First-principles data

| formula | space group | functional | remark | energy of mixing from HgSe and HgS in the P3221 structure [meV/atom] |
|---|---|---|---|---|
| ordered HgSe0.5S0.5 | P1, #1 | LDA | doubtful: it includes the strain energy of another functional's geometry | 6.653 |